At the rev-vdW-DF2 level, the band of the scissor of SiH2 bonded to two Ge (one mode per cell) at the reacting site after the step SiH2(g) → SiH2* (at neighbouring atoms of two dimers in one row (bare Ge and bare Ge)) on adsorbate-free Si(001)-(2x1) (A<sub>cell</sub> = 2.4 nm²) (remark: the product may have lower forms) shows a harmonic wavenumber of 876 cm⁻¹.

At the ωB97M-V//PBE0-D3(BJ) level, the gas-phase reaction Ti(C5Me5)(NMe2)3 → Ti(C5Me5)H(NMe2)2 + MeN=CH2 (remark: not checked against measurements) shows a one-step enthalpic barrier at 298 K of 200.4 kJ mol⁻¹, a one-step free-energy barrier, ΔG‡, at T = 298 K and p = 1 bar of 206 kJ mol⁻¹, a one-step free-energy barrier, ΔG‡, at T = 500 K and p = 1 bar of 209 kJ mol⁻¹ and a one-step free-energy barrier, ΔG‡, at T = 700 K and p = 1 bar of 211 kJ mol⁻¹.

According to DFT-r2SCAN, face-centered cubic elemental silver (remark: not checked against measurements) has a ρλ at constant λ of 8.51 ×10⁻¹⁶ Ω m².

According to ωB97M-V//PBE0-D3(BJ) in PySCF, the gas-phase reaction BiH2(NHtBu) → BiH2 + NHtBu (remark: not checked against measurements) has a bond dissociation enthalpy, ΔH_298 of 185.9 kJ mol⁻¹.

According to HISS, a C₃≡Si• centre near the nitrided SiO<sub>2</sub>/4H-SiC interfaces on the polar faces (0.7 Å into the 4H-SiC from interface 1, the Si face, (0001), of 4H-SiC against nitrided SiO2, Fermi level at the VBM of 4H-SiC, against H2 molecules) (remark: one site in one model; not checked against measurements) has a formation energy relative to the H-passivated site (q = +1) of -0.15 eV, a formation energy relative to the H-passivated site (q = 0) of 1.66 eV and a formation energy relative to the H-passivated site (q = -1) of 4.97 eV.

According to RPBE + Boltzmann transport, hexagonal tantalum disilicide (remark: the same calculation in r2SCAN missed its lab check) has an electrical resistivity due to phonon scattering at 295 K, current along a of 42.1 μΩ cm, a phonon-limited electrical resistivity along c at 295 K of 24.3 μΩ cm and an orientationally averaged phonon-limited resistivity at 295 K of 33.8 μΩ cm.

At the B2GP-PLYP-D3(BJ)//ωB97X-D3(BJ) level, gaseous Ir(MeCp)(C2H4)2 (name: bis(ethylene)(methylcyclopentadienyl)iridium) (remark: not checked against measurements) shows an ionisation energy (vertical) of 7.41 eV and an AIE of 6.92 eV.

According to r2SCAN+rVV10, a Cl atom (bonded to Ta, and to Ru of the surface; one of 2 alike) of intact adsorbed TaCl5 on clean (0001) surface of ruthenium (adsorbed at an areal density of 0.99/nm²) has an interatomic distance between bonded Cl and Ta atoms of 2.39 Å, an adsorbate–surface Cl–Ru bond length of 2.44 Å and a z − z(top heavy atom of the adsorbate-free surface) of 2.5 Å.

According to DFT-r2SCAN, an O atom (bonded to 1 In, 1 Ga and 1 Zn; 2.92 Å from the defect) at interstitial H (charge +1; as a hydroxyl; nearest metals In at 2.6 Å, Ga at 2.6 Å, In at 2.6 Å, Ga at 2.6 Å and In at 2.9 Å) in amorphous In-Ga-Zn-O (In:Ga:Zn = 2:1:1) (remark: such values missed their lab check; a learned potential made the glass; includes a lasting rearrangement of the glass) has a ¹⁷O quadrupolar coupling constant C_Q of 6.12 MHz and an electric-field-gradient (EFG) asymmetry η of 0.55.

At the DFT-r2SCAN level, Ru replacing Ti (RuTi) in dititanium nitride in P4<sub>2</sub>/mnm, #136 (chemical potentials bounded by the elemental phases or spontaneous vacancy formation, competing compounds not considered) (remark: not checked against measurements) shows a defect formation energy of dissolved Ru, Ti-rich chemical potentials, bulk Ru reference of 1.98 eV and a defect formation energy of dissolved Ru, N-rich chemical potentials, bulk Ru reference of -0.23 eV.

According to r2SCAN+rVV10, polar orthorhombic (Pca21) Hf0.5Zr0.5O2 with Si on 3.12% of the cation sites and uncompensated vacancies on 1.56% of the O sites (stress-free, one quasi-random Zr16Hf15SiO63 cell) (remark: not checked against measurements) has a mean static k value at fixed strain of 22.9, an ε<sub>∞</sub> (mean) of 5.00, an ε<sub>a</sub> at fixed strain (static, long axis) of 20.2, an ε<sub>22</sub>^S (static) of 24.3 and a clamped static relative permittivity along the polar axis c of 24.2.

At the HSE06 on r2SCAN+rVV10 geometries level, lanthanum-doped wurtzite Al<sub>0.67</sub>Sc<sub>0.33</sub>N (8.33% of cation sites) ((0001) film, biaxial strain ε = +2%, one quasi-random cation arrangement in an Al<sub>28</sub>Sc<sub>16</sub>La<sub>4</sub>N<sub>48</sub> cell) (remark: this method missed its lab check) shows a computed bandgap energy (counting any defect levels) of 3.69 eV.